Simulation summary

Within r²SCAN+rVV10, triclinic Co(SO4)F in P-1 is found to have a magnetic moment of 0.00 Bohr magnetons per atom.

rhombohedral GaAsF6 in R-3 was studied in r²SCAN+rVV10, where its magnetic moment equals 0.00 Bohr magnetons per atom.

rhombohedral NdBiO3 in R3c was studied in HSE06 (remark: 4f moments left out), where its magnetic moment equals 0.00 Bohr magnetons per atom.

CaLaFeSbO6 in P21 was studied in r²SCAN+U, where its magnetic moment equals 0.00 Bohr magnetons per atom.

Within r²SCAN+rVV10, orthorhombic SrPrCuSe3 in Pnma (remark: 4f moments left out) is found to have a magnetic moment of 0.00 Bohr magnetons per atom.

Within PBEsol, ullmannite-type PdSbS in P2_13 is found to have a magnetic moment of 0.00 Bohr magnetons per atom.

MgZn3O4 in R3m was studied in r²SCAN, where its magnetic moment equals 0.00 Bohr magnetons per atom.

monoclinic Mg2HgZn2Se5 in C2 was studied in HSE06, where its magnetic moment equals 0.00 Bohr magnetons per atom.